With r2SCAN+rVV10, we obtain for C:H glass (73 at.% C and 27 at.% H, mass density 2.521 g cm⁻³) (remark: a learned potential made the glass; the glass is under strong stress) a hydrostatic pressure of 15.5 GPa.
Calculations on Ge–Zr–La–O glass (18 at.% Ge, 8.7 at.% Zr, 8 at.% La and 65.3 at.% O) with r2SCAN+rVV10 (remark: a learned potential made the glass) yield a density of 4.969 g/cc, a modulus of elasticity of 77.953 GPa, a ⟨CN_cation⟩ of 5.490, a mean nearest-neighbour bond distance of 2.102 Å and a per-atom formation energy of -2.674 eV atom⁻¹.